With DFT (LDA), we obtain for PtV₆Si (space group Pm3̄) a calculated band gap of 0.00 eV.